Simulation summary

formula; symmetry; system; method; remark; result
cubic BAs; #216; non-dissociated screw dislocation, Burgers vector 1/2⟨110⟩, line along ⟨110⟩, core structure: shuffle set, in the middle of a six-membered ring, dipole array with cores 17 Å apart; DFT (r2SCAN); not checked against measurements; "minimum bond angle in the dislocation core 93 deg; upper limit of the bond-angle range at the core 127 deg; minimum relative change in atomic Voronoi volume at the dislocation core, relative to bulk -2.0 %; max[(V_Voronoi − V_bulk)/V_bulk] over core atoms 3.6 %"
cubic GaAs; #216; 90-degree Shockley partial, Burgers vector 1/6⟨112⟩, line along ⟨110⟩, glide plane (111), core structure: glide set, with the single-period reconstruction, dipole array with cores 20 Å apart; DFT (r2SCAN); "not checked against measurements; the cell has little or no gap, so it may not be converged"; "θ_min at the As core 90 deg; maximum bond angle at the As core 141 deg"